Computed values

compound	case	theory	remark	result
GaSe/Al₂Se₃ heterobilayer with polar α-In₂Se₃-type Al₂Se₃	1×1 on 1×1 cells, the polar layer strained to fit, the polar layer's dipole towards GaSe, which lies on its fourfold side	r2SCAN+rVV10	not checked against measurements	top of the valence band at 0.24 of the distance from Γ to M referred to the vacuum level above -4.984 eV; layer 1 contribution to the VBM (layers counted from the bottom) 100 %; layer 2 contribution to the VBM (layers counted from the bottom) 0.00 %; conduction band minimum at Γ relative to the top vacuum level -3.531 eV; layer-resolved CBM weight (layer 1, numbered bottom to top) 6 %; layer-resolved CBM weight (layer 2, numbered bottom to top) 94 %
a bilayer of GaSe-type Ga2SSe (S-Ga-Ga-Se from the bottom) on GaSe in AbbA BccB stacking	sites lettered from the bottom, anions in capitals, strained to a common lattice	HSE06 on r2SCAN+rVV10 geometries	not checked against measurements	valence band edge vs. the vacuum level above the top surface (at 0.14 of the way along Γ→K) -5.945 eV; layer 1 contribution to the VBM (layers counted from the bottom) 63 %; layer 2 contribution to the VBM (layers counted from the bottom) 37 %; conduction band minimum at Γ relative to the top vacuum level -3.461 eV; layer-resolved CBM weight (layer 1, numbered bottom to top) 9 %; layer-resolved CBM weight (layer 2, numbered bottom to top) 91 %
monolayer ZrSe2 on a polar monolayer of CuBiP2Se6	√3×√3 on 1×1 cells, rotated by 30°, the polar layer strained to fit, the polar layer's dipole away from ZrSe2, which lies on its side without the Cu	r2SCAN+rVV10	not checked against measurements	VBM relative to the vacuum level above, at Γ of the folded supercell Brillouin zone -6.016 eV; layer 1 contribution to the VBM (layers counted from the bottom) 2 %; layer 2 contribution to the VBM (layers counted from the bottom) 98 %; conduction-band minimum referenced to the vacuum level above the slab, at M (folded supercell BZ) -5.164 eV; layer-resolved CBM weight (layer 1, numbered bottom to top) 2 %; layer-resolved CBM weight (layer 2, numbered bottom to top) 98 %
a bilayer of ZrSSe (Se-Zr-S from the bottom) on ZrSSe (S-Zr-Se from the bottom) in AbC BcA stacking	sites lettered from the bottom, anions in capitals	rev-vdW-DF2	not checked against measurements	vacuum-aligned VBM (upper-side vacuum) -5.941 eV; E_C − E_vac,top -5.406 eV
antiparallel MgCl₂/PtSe₂ heterobilayer with AbC BaC stacking (MgCl₂ on top)	sites lettered from the bottom, anions in capitals, strained to a common lattice	optB86b-vdW	not checked against measurements	vacuum-aligned VBM (upper-side vacuum) -5.581 eV; E_C − E_vac,top -4.284 eV
single GaSe-type AlSe layer on a single HfSe₂ layer in antiparallel orientation and AbC AccA registry	sites lettered from the bottom, anions in capitals, strained to a common lattice	LDA	not checked against measurements	vacuum-aligned VBM (upper-side vacuum) -5.496 eV; E_C − E_vac,top -5.179 eV
WS₂ stack of 6 layers with layer stacking AbA BcB CaC AbA CaC BcB, sites lettered from the bottom	sites lettered from the bottom, anions in capitals	LDA	not checked against measurements	vacuum-aligned VBM (upper-side vacuum) -5.161 eV; E_C − E_vac,top -4.271 eV
an α-In2Se3-type monolayer of Ga2O3	relaxed from a polar start, fourfold metal below and sixfold above	LDA	not checked against measurements	vacuum-aligned VBM (upper-side vacuum) -8.869 eV; E_C − E_vac,top -7.407 eV
parallel CdI₂-type ZnBr₂-on-HfSe₂ bilayer in AbC AbC registry	sites lettered from the bottom, anions in capitals, strained to a common lattice	optB86b-vdW	not checked against measurements	vacuum-aligned VBM (upper-side vacuum) -5.535 eV; E_C − E_vac,top -5.042 eV
bilayer of WSiGeN4 (N-Si-N-W-N-Ge-N from the bottom) on WSi2N4 in AbBcBbA CbBaBbC stacking	sites lettered from the bottom, anions in capitals, strained to a common lattice	LDA	not checked against measurements	vacuum-aligned VBM (upper-side vacuum) -5.767 eV; E_C − E_vac,top -3.947 eV
1L-NbOI₂ (NbOI₂-type)	at -1% biaxial strain, relaxed from a polar start	GGA-PBEsol	not checked against measurements; it has no polar well	vacuum-aligned VBM (upper-side vacuum) -5.229 eV; E_C − E_vac,top -4.556 eV
6L WSe₂ stack with AbA BcB CaC BcB CaC AbA stacking	sites lettered from the bottom, anions in capitals	rev-vdW-DF2 with spin-orbit coupling	not checked against measurements	valence-band maximum (VBM) at K vs. vacuum above the slab -5.085 eV; layer 1 contribution to the VBM (layers counted from the bottom) 0.00 %; layer 2 contribution to the VBM (layers counted from the bottom) 0.00 %; layer 3 contribution to the VBM (layers counted from the bottom) 0.00 %; layer 4 contribution to the VBM (layers counted from the bottom) 0.00 %; layer 5 contribution to the VBM (layers counted from the bottom) 1 %
AbA BcB-stacked Janus bilayer MoSSe (Se-Mo-S/S-Mo-Se)	at -4% biaxial strain, sites lettered from the bottom, anions in capitals	rev-vdW-DF2 with spin-orbit coupling	not checked against measurements	E_v(Γ) vs. top-surface vacuum level -5.140 eV; layer 1 contribution to the VBM (layers counted from the bottom) 48 %; layer 2 contribution to the VBM (layers counted from the bottom) 52 %; energy of the conduction band bottom at 0.56 of the Γ-to-K line with the top-side vacuum level set to zero -4.042 eV; layer-resolved CBM weight (layer 1, numbered bottom to top) 59 %; layer-resolved CBM weight (layer 2, numbered bottom to top) 41 %
bilayer of WSiGeN4 (N-Si-N-W-N-Ge-N from the bottom) on WSiGeN4 (N-Ge-N-W-N-Si-N from the bottom) in AbBcBbA BaAcAaB stacking	sites lettered from the bottom, anions in capitals	optB86b-vdW	not checked against measurements	vacuum-aligned VBM (upper-side vacuum) -5.631 eV; E_C − E_vac,top -3.995 eV
SnSSe/GaSe van der Waals bilayer in AbbA BaC stacking, upper SnSSe layer with S facing GaSe, Se facing vacuum and Sn in between	sites lettered from the bottom, anions in capitals, strained to a common lattice	HSE06 on r2SCAN+rVV10 geometries	not checked against measurements	valence band edge vs. the vacuum level above the top surface (at 0.21 of the way along Γ→K) -5.988 eV; layer 1 contribution to the VBM (layers counted from the bottom) 92 %; layer 2 contribution to the VBM (layers counted from the bottom) 8 %; conduction band edge at M with respect to the vacuum level above the slab -4.912 eV; layer-resolved CBM weight (layer 1, numbered bottom to top) 2 %; layer-resolved CBM weight (layer 2, numbered bottom to top) 98 %
ZrS₂ under PtSSe (Se-Pt-S from the bottom), AbC BaC-stacked bilayer	sites lettered from the bottom, anions in capitals, strained to a common lattice	optB86b-vdW	not checked against measurements	vacuum-aligned VBM (upper-side vacuum) -6.517 eV; E_C − E_vac,top -6.268 eV